Computed values

| formula | space group | functional | volume per atom [Å³ per atom] |
|---|---|---|---|
| BiAlS3 | Ama2 | r2SCAN+rVV10 | 25.6 |